Within r²SCAN, CaTe2O5 in P2_1/c is found to have an electron density-of-states effective mass of 1.1 m0, a conduction-band effective DOS at 300 K of 2.7e+19 per cm³, an energy separation to the next conduction band of 0.10 eV, a hole effective mass of 5.0 m0, a mdh* of 6.0 m0 and an effective density of states in the valence band at 300 K of 3.7e+20 per cm³.

BaGaUO5 in C2/c was studied in r²SCAN+U, where its electron density-of-states effective mass equals 6.3 m0, its conduction-band effective DOS at 300 K equals 4e+20 per cm³, its energy separation to the next conduction band of the same spin equals 0.01 eV, its mdh* equals 40 m0, its effective density of states in the valence band at 300 K equals 6.3e+21 per cm³ and its splitting between the top valence band and the next same-spin band equals 1.16 eV.

K2Hg(SO4)2 in R-3m was studied in r²SCAN, where its electron density-of-states effective mass equals 0.62 m0, its conduction-band effective DOS at 300 K equals 1.2e+19 per cm³, its hole effective mass equals 4.2 m0, its mdh* equals 8.0 m0, its effective density of states in the valence band at 300 K equals 5.6e+20 per cm³ and its splitting of the top two valence bands equals 0.00 eV.

Within r²SCAN+U, CaTiVO5 in C2/c is found to have an electron density-of-states effective mass of 0.76 m0, a conduction-band effective DOS at 300 K of 1.7e+19 per cm³, an energy separation to the next conduction band of the same spin of 0.49 eV, an opposite-spin CB edge relative to the overall CB minimum of 0.47 eV, a hole effective mass of 2.6 m0 and a mdh* of 2.0 m0.

K2Mg2(SO4)3 in P2_13 was studied in r²SCAN, where its electron density-of-states effective mass equals 0.52 m0, its conduction-band effective DOS at 300 K equals 9.4e+18 per cm³, its energy separation to the next conduction band equals 1.37 eV, its hole effective mass equals 24 m0, its mdh* equals 20 m0 and its effective density of states in the valence band at 300 K equals 2.2e+21 per cm³.

K2Ti(IO3)6 in R-3 was studied in r²SCAN, where its electron density-of-states effective mass equals 6.2 m0, its conduction-band effective DOS at 300 K equals 3.9e+20 per cm³, its energy separation to the next conduction band equals 0.00 eV, its hole effective mass equals 7.2 m0, its mdh* equals 6.9 m0 and its effective density of states in the valence band at 300 K equals 4.6e+20 per cm³.

Within r²SCAN+rVV10, S4Br2O15 in P1 is found to have an electron density-of-states effective mass of 6.7 m0, a conduction-band effective DOS at 300 K of 4.3e+20 per cm³, an energy separation to the next conduction band of 0.40 eV, a hole effective mass of 20 m0, a mdh* of 19 m0 and an effective density of states in the valence band at 300 K of 2.1e+21 per cm³.

2H-AuAlO2 was studied in r²SCAN, where its electron density-of-states effective mass equals 0.73 m0, its conduction-band effective DOS at 300 K equals 1.6e+19 per cm³, its energy separation to the next conduction band equals 1.45 eV, its hole effective mass equals 0.98 m0, its mdh* equals 5.7 m0 and its effective density of states in the valence band at 300 K equals 3.4e+20 per cm³.

Within r²SCAN, RbNiPaS3 in Cmcm is found to have an electron density-of-states effective mass of 21 m0, a conduction-band effective DOS at 300 K of 2.5e+21 per cm³, an energy separation to the next conduction band of 0.00 eV, a hole effective mass of 3.0 m0, a mdh* of 7.2 m0 and an effective density of states in the valence band at 300 K of 4.8e+20 per cm³.

Gd2HfO5 in Cmcm was studied in r²SCAN, where its electron density-of-states effective mass equals 0.59 m0, its conduction-band effective DOS at 300 K equals 1.1e+19 per cm³, its energy separation to the next conduction band of the same spin equals 0.70 eV, its hole effective mass equals 2.4 m0, its mdh* equals 3.7 m0 and its effective density of states in the valence band at 300 K equals 1.8e+20 per cm³.

CsKPb2As2 in P3m1 was studied in r²SCAN+rVV10, where its electron density-of-states effective mass equals 0.34 m0, its conduction-band effective DOS at 300 K equals 4.9e+18 per cm³, its energy separation to the next conduction band equals 0.21 eV, its hole effective mass equals 0.45 m0, its mdh* equals 1.4 m0 and its effective density of states in the valence band at 300 K equals 4.4e+19 per cm³.

Within r²SCAN+rVV10, RbIn3S5 in P2/m is found to have an electron density-of-states effective mass of 0.63 m0, a conduction-band effective DOS at 300 K of 1.3e+19 per cm³, an energy separation to the next conduction band of 0.61 eV, a hole effective mass of 2.4 m0, a mdh* of 4.9 m0 and an effective density of states in the valence band at 300 K of 2.7e+20 per cm³.